DFT results

Calculations on the reaction HfCl* + F* + HCl(g) → HfCl2* + HF(g) at a top Hf atom (originally bonded to 6 F) on a-HfOF$_2$ (1.39 nm² surface cell) with HSE06-D3(BJ)//r2SCAN+rVV10 (remark: not checked against measurements; one site of one small amorphous model) yield a reaction energy of the ligand's uptake of 0.02 eV.